First-principles data

[LDA] MgYNO [#26]: formation energy from the elements = -2.39 eV atom⁻¹
[HSE06+D3(BJ)] NbReSSe3 [#156]: formation energy from the elements = -0.68 eV atom⁻¹